Simulation summary

Task: estimate the optB88-vdW//rev-vdW-DF2 result for the reaction Rh(acac)(cod)* → Rh(cod)* + acac* on Rh(211) precovered with 11.2 H per nm² (1.78 nm² cell, acac: acetylacetonate, cod: 1,5-cyclooctadiene) (remark: the same calculation in rev-vdW-DF2 missed its lab check on clean surfaces' barriers; any barrier to entering the layer is left out; only an estimate, as no saddle converged).
Answer: transition-state energy relative to the gas-phase reactant -2.00 eV

Q: What does PBE0-D3(BJ)//ωB97X-D3(BJ) give for the gas-phase reaction HfCp2Cl2 + cyclo[NHSiH2NHSiH2] → Hf(NHSiH2NHSiH2(cyclo[CHCHCHCHCH]))CpCl2 (second reactant: a molecular model of a silazane ring of two Si; surface modeled: silicon nitride) (remark: not checked against measurements; another of the model's groups binds in the highest saddle, which may lie too low; a structure keeps a stray imaginary mode; part of the path wasn't followed, so the barrier may be higher)?
A: The Δ‡H at 298 K (singlet PES, referenced to separated reactants) is 61.4 kJ mol⁻¹.